Calculated properties

According to r2SCAN+rVV10, K2SnTe2 (Cmc2_1) has an average volume per atom of 38 Å³/atom.

At the r2SCAN+rVV10 level, a (110)-oriented HoRuGa3 surface (Pm-3m) shows a surface energy per unit area of 1.7 J/m^2.

At the DFT (r2SCAN) level, the (011) surface of MgGa2S4 (magnesium thiogallate) (Imma) (remark: perhaps lowered by a distortion) shows a surface energy per unit area of 0.2 J/m^2.

According to DFT (r2SCAN), LiGd5 (Pmma) (remark: the magnetic order is undecided) has a largest local moment of 7.58 Bohr magnetons, a magnetic polarization J of 0.00 T, an absolute spin polarisation at the Fermi level of 0.00 % and an energy gain of the FM state over the most stable alternative spin configuration of -3 meV per magnetic atom.